Ge dangling bond back-bonded to two Ge and one O near the GeO$_2$/Ge(001) interface, 0.9 Å into the Ge from interface 1, total charge 0, reaction: Ge-F + H2O → Ge-OH + HF by r2SCAN+rVV10 (remark: one path at one site in one model; not checked against measurements) => forward barrier 0.80 eV, reverse barrier 0.73 eV, reaction energy (final less initial state) 0.06 eV
rearranged form of bare β-Si3N4(0001), one impact of a neutral 25 eV Ar atom, incident along the normal, on a line that passes 1.78 Å from N 0.8 Å below the top and 0.46 Å from Si 1.9 Å below the top, slab at 0 K, depths below the host's highest atom, negative above it by r2SCAN molecular dynamics (remark: one trajectory, not a mean) => distance from the projectile to its nearest atom (at 1.2 fs) 3.40 Å, distance from the projectile to its nearest atom (at 7.1 fs) 2.87 Å, distance from the projectile to its nearest atom (at 13.1 fs) 2.41 Å, distance from the projectile to its nearest atom (at 19.2 fs) 2.10 Å, distance from the projectile to its nearest atom (at 26.4 fs) 1.61 Å, distance from the projectile to its nearest atom (at 28.3 fs) 1.58 Å
Ge-H oxidation step for SiGe in aqueous PAA (peracetic acid) modeled with the Ge(GeH$_3$)(SiH$_3$)$_2$-H cluster, +3 explicit H2O, 1 M etchant, 1-step oxidation by r2SCAN-D4/SMD//B3LYP-D4 (remark: this method missed its lab check) => Gibbs energy of the reactant complex relative to the separated reactants (25 °C) 21.9 kJ/mol, Gibbs energy of the transition state relative to the separated reactants (Ge-O forms, H-O forms, Ge-H breaks and O-O breaks, 25 °C) 58.6 kJ/mol, Gibbs energy of the product complex relative to the separated reactants (25 °C) -326.1 kJ/mol
m-HfO$_2$, complex formed by a Ti dopant on a Hf site and N at an interstitial site (Ti$_{Hf}$–N$_{i}$), charge 0, spin 1/2, about C1 symmetry, nucleus: O with 1 Ti at 2.04 Å and 2 Hf at 2.04 Å, 2.61 Å from the atom with the most spin by DFT-HSE06 (remark: this charge is never the stable one) => principal ¹⁷O hyperfine value (smallest in size) -3.45 MHz, principal ¹⁷O hyperfine value (middle in size) -3.68 MHz, principal ¹⁷O hyperfine value (largest in size) -15.3 MHz, core-polarization part of the isotropic ¹⁷O hyperfine coupling 3.03 MHz